Computed values

DFT (PBEsol) predicts that a (101)-oriented AlPd2Y2 surface [No. 127] (11.7 Å film) has an electron work function of 3.27 eV.
HSE06 hybrid DFT predicts that a (10-10)-oriented Rh2RuZr3 surface [No. 164] (15.9 Å film) has an electron work function of 3.67 eV.
DFT (PBEsol) gives LaIr2B2C [I4/mmm] a heat of formation of -0.57 eV atom⁻¹.
r²SCAN+D3(BJ)-ATM+SOC predicts that the (11-20) surface of Y2BiTe [R-3m] (10.9 Å film) (remark: doubtful: it includes the strain energy of another functional's geometry) has a specific surface energy of 0.99 J m⁻².